{"compound": "α-cristobalite SiO₂(101) slab bearing 4.9 single silanols (≡Si-OH) per square nanometer of surface", "system": "band of the skeletal bend at CH bonded to two C and Ru (mixed with the bend of CH bonded to two C and Ru; skeletal bend at Ru bonded to five C and two O; the higher in wavenumber of 2 such; one mode per cell) at the reacting site after the step O-H* + RuCp2 → O-Ru(C5H5)* + CpH, 1.6 nm² cell", "method": "PBEsol", "remark": "not checked against measurements; the product may have lower forms", "I_IR per cell (E ⊥ surface) [km/mol]": 2.4}
{"compound": "bare Si(001) slab with the (2×1) reconstruction", "system": "band of the Ge-B stretch of BH2 bonded to two Ge (mixed with the skeletal bend at Ge bonded to B, Ge and two Si; the lower in wavenumber of 2 such; one mode per cell) at the reacting site after the step BH3(g) → BH2* + H* (at the two atoms of one dimer (bare Ge and bare Ge)), 2.4 nm² cell", "method": "rev-vdW-DF2", "remark": "not checked against measurements; the product may have lower forms", "I_IR per cell (E ⊥ surface) [km/mol]": 0.0}
{"compound": "pristine β-Si₃N₄(0001)", "system": "band of the antisymmetric Si-N stretch of N bonded to Hf and two Si (3 modes per cell) at the reacting site after the step HfCl4 → HfCl3* + Cl*, 1.5 nm² cell", "method": "PBEsol", "remark": "not checked against measurements; the product may have lower forms; rough, from few k-points", "IR band intensity per simulation cell (sum over both field directions parallel to the surface) [km/mol]": 2700}